[PET-OMat-S (machine-learned potential)] Pd5Al (Cmmm): volume = 15.0 Å³/atom
[r2SCAN] V3NbAl2N2 (P3m1), +3% biaxial strain in the (11-20) plane, other dimensions held: density of states within about 0.2 eV of the Fermi level = 0.629 states/eV per atom, mean in-plane stress, positive in tension = 12.46 GPa
[LDA] Mn3Pt (Pm-3m) (remark: not the ground state; doubtful): formation energy = -0.07 eV/atom
[LDA+SOC] BaPdZn3 (Pm-3m): volume = 22.0 Å³/atom